Calculated properties

Within r²SCAN+rVV10, tetragonal BrCl₄RbSn₂ in I4/mcm is found to have a distance to the convex hull of 14 meV per atom, a cohesive energy E_c of 3.25 eV atom⁻¹, a density ρ of 3.82 g cm⁻³ and a formation energy with SOC of -1.434 eV atom⁻¹.

orthorhombic Mg-Pt-Sn compound MgPt₂Sn₂ in Pmmn was studied in r2SCAN meta-GGA, where its Fermi-level density of states equals 0.29 per eV per atom.

Within r2SCAN meta-GGA, Mg14InGa in P4/mmm is found to have a color coordinate L* of 95, a redness (a*) of 0.00, a CIELAB b* of 0.00 and a C*_ab of 0.00.

K3Cr(CN)6 in P21/c was studied in r2SCAN meta-GGA, where its distance to the convex hull equals 158 meV per atom, its cohesive energy E_c equals 5.26 eV atom⁻¹ and its density ρ equals 1.77 g cm⁻³. Experiment gives K3Cr(CN)6 (P21/c) a density of 1.71 g/cm³.

Within r2SCAN meta-GGA, orthorhombic lanthanum zinc silicide La₆ZnSi₂ in Immm is found to have a color coordinate L* of 81, a redness (a*) of -2, a CIELAB b* of 4 and a C*_ab of 5.

Y2Ag2Si3 in Cmcm was studied in r2SCAN meta-GGA, where its per-atom electron population of the occupied Y(4d) states equals 2.2, its centre of gravity of the occupied Y 4d states with respect to the Fermi energy equals -2.83 eV, its per-atom electron population of the occupied Ag(4d) states equals 9.7, its centre of gravity of the occupied Ag 4d states with respect to the Fermi energy equals -5.98 eV, its per-atom electron population of the occupied Si(3p) states equals 3.2 and its centre of gravity of the occupied Si 3p states with respect to the Fermi energy equals -3.69 eV.

tetragonal Mo-Fe-Ni-Pt compound MoFeNiPt in I-4m2 was studied in r2SCAN meta-GGA, where its N(E_F) including spin-orbit coupling equals 0.72 per eV per atom.

monoclinic lead palladium protactinium selenide PbPdPaSe₃ in P2₁/m was studied in r²SCAN+rVV10, where its intralayer electron effective mass equals 1.6 m₀, its electron density-of-states effective mass equals 2.8 m₀, its electron effective density of states (Nc) at 300 K equals 1.2e+20 per cm³, its energy separation to the next conduction band of the same spin equals 0.03 eV, its effective mass of holes equals 21 m₀ and its in-plane hole effective mass m*_h,∥ equals 18 m₀.

monoclinic SeSiTe₂Y₄ in P2/m was studied in r²SCAN+rVV10, where its per-atom electron population of the occupied Y(4d) states equals 2.1, its centre of gravity of the occupied Y 4d states with respect to the Fermi energy equals -3.20 eV, its per-atom electron population of the occupied Si(3p) states equals 3.3, its centre of gravity of the occupied Si 3p states with respect to the Fermi energy equals -2.09 eV, its per-atom electron population of the occupied Te(5s) states equals 1.6 and its centre of gravity of the occupied Te 5s states with respect to the Fermi energy equals -12.45 eV.

tetragonal Ca-Zn compound Ca₄Zn in I4/mmm was studied in r2SCAN meta-GGA, where its real part of the relative permittivity at 633 nm equals -9.2 and its imaginary dielectric function ε_2(633 nm) equals 4.5.

Ca4RhAg2 in R-3m was studied in r2SCAN meta-GGA, where its interband ε_2 averaged over 800–2500 nm equals 42.

Within r2SCAN meta-GGA, orthorhombic ClO₃SeSm in Pnma is found to have a C44 of 15.5 GPa, a C55 of 34.4 GPa and a C66 of 4.3 GPa.

triclinic LiH₂C₅O₄ in P-1 was studied in r2SCAN meta-GGA, where its per-atom electron population of the occupied H(1s) states equals 0.6, its mean energy of the filled hydrogen 1s states measured from the valence band edge equals -6.29 eV, its per-atom electron population of the occupied C(2p) states equals 2.4, its mean energy of the filled carbon 2p states measured from the valence band edge equals -4.84 eV, its per-atom electron population of the occupied O(2p) states equals 4.7 and its mean energy of the filled oxygen 2p states measured from the valence band edge equals -3.02 eV.

tetragonal Ta-Cr-Fe compound Ta₅Cr₄Fe in P4/mmm was studied in r2SCAN meta-GGA, where its Fermi-level density of states equals 0.64 per eV per atom.

Within r²SCAN+rVV10, rhombohedral Bi₂Se₃ (bismuth selenide) in R-3c is found to have a Bi-site V_zz of -0.26 ×10²¹ V/m², a Bi-site field-gradient asymmetry parameter of 0.00, a modulus of the bismuth nuclear quadrupole coupling e²Qq/h of 2.64 MHz, a frequency of the uppermost Bi NQR line of 0.439 MHz, a Se-site V_zz of -15.1 ×10²¹ V/m² and a Se-site field-gradient asymmetry parameter of 0.16.

tetragonal Sc-Pd-Ga compound ScPd₅Ga₂ in I4/mmm was studied in r2SCAN meta-GGA, where its reflectance at 450 nm equals 59 %, its reflectance at 550 nm equals 52 %, its reflectance at 633 nm equals 49 % and its reflectance at 650 nm equals 49 %.

Within r2SCAN meta-GGA, rhombohedral yttrium tin sulfide Y₂SnS in R3m is found to have a per-atom electron population of the occupied S(3p) states of 4.5 and a centre of gravity of the occupied S 3p states with respect to the Fermi energy of -5.32 eV.

Ti3Ni3Pd in P63/m was studied in r2SCAN meta-GGA, where its interband part of Im ε(ω) at a photon energy of 0.5 eV equals 59, its interband part of Im ε(ω) at a photon energy of 0.75 eV equals 49, its interband part of Im ε(ω) at a photon energy of 1 eV equals 34, its interband part of Im ε(ω) at a photon energy of 1.25 eV equals 26, its interband part of Im ε(ω) at a photon energy of 1.5 eV equals 28 and its interband part of Im ε(ω) at a photon energy of 2 eV equals 28.

Ba4(HF2)(PF6)3F4 in P-1 was studied in r2SCAN meta-GGA, where its C11 equals 73.1 GPa, its C12 equals 17.1 GPa, its C13 equals 12.8 GPa, its C22 equals 46.6 GPa, its C23 equals 20.6 GPa and its C33 equals 60.8 GPa.

Within HSE06 hybrid DFT, cubic sodium plutonium chloride NaPuCl₆ in Fm-3m is found to have a calculated lowest direct bandgap of 2.03 eV.

Within r²SCAN+rVV10, monoclinic yttrium manganese indium telluride YMnInTe₃ in P2₁/m is found to have a per-atom electron population of the occupied Te(5s) states of 1.8, a mean energy of the filled tellurium 5s states measured from the valence band edge of -11.17 eV, a per-atom electron population of the occupied Te(5p) states of 4.6 and a mean energy of the filled tellurium 5p states measured from the valence band edge of -2.67 eV.

Within r2SCAN meta-GGA, rhombohedral Ca-Au-Zn-Ga compound CaAu₄Zn₂Ga in R-3m is found to have a C11 of 144 GPa, a C12 of 92.0 GPa, a C13 of 62.2 GPa, a C33 of 73.0 GPa, a C44 of 6.9 GPa and a C14 of -6.7 GPa.

Within r2SCAN meta-GGA, Ag3In2SbSe6 in P-3m1 is found to have a reflectance dip wavelength of 600 nm and a dip reflectance of 39 %.

orthorhombic barium zinc silicide Ba₃Zn₃Si₂ in Cmcm was studied in r2SCAN meta-GGA, where its volume equals 28.9 Å^3/atom.